DFT results

Bi8Ga16SeS31 [P1] was studied in r2SCANh, where its calculated energy band gap equals 3.36 eV.